Calculated properties

Crystal & Case & Theory & Remark & Result \\
\hline
Mo(110) (clean surface) & reaction Mo(CO)6 → Mo(CO)5* + CO* at a full inhibitor layer of butyl(dimethylamino)dimethylsilane (bound by SiMe2(nBu)(NMe2) → SiC8H20N* + ½ H2; 2.0 per nm²), less one molecule per cell,, 1.54 nm² cell & r²SCAN+rVV10 & - & shorter reacting Mo–C bond distance at the saddle point 2.43 angstrom; max of the two reacting Mo-C distances at the TS 2.86 angstrom; d(Mo–Mo) of the reacting atoms at the TS 2.75 angstrom \\
W(110) (clean surface) & reaction Mo(CO)6 → Mo(CO)5* + CO* at a full inhibitor layer of 1,2,4-triazole (bound by triazole → C2H3N3*; 2.7 per nm²), less one molecule per cell,, 1.48 nm² cell & r²SCAN+rVV10 & an unconfirmed saddle & length of the reacting Mo–C bond in the transition-state structure 3.07 angstrom; length of the reacting Mo–W bond in the transition-state structure 3.22 angstrom; length of the reacting C–W bond in the transition-state structure 1.98 angstrom \\
bare TiN(100) & reaction MoCp2H2 → MoH2(C5H5)* + C5H5* (MoCp2H2 = bis(cyclopentadienyl)dihydridomolybdenum) at a full inhibitor layer of bis(dimethylamino)dimethylsilane (bound by SiMe2(NMe2)2 → SiC4H12N* + C2H6N*; 1.1 per nm²), less one molecule per cell,, 1.78 nm² cell & r²SCAN+rVV10 & a spectator ligand has slipped on or left its metal; an unconfirmed saddle; its electronic state is in doubt & reacting Mo-C distance at the transition state, shortest of 5 2.26 angstrom; longest reacting Mo–C distance at the TS (of 5) 3.78 angstrom; length of the reacting Mo–N bond in the transition-state structure 2.03 angstrom; length of the reacting C–Ti bond in the transition-state structure 4.74 angstrom \\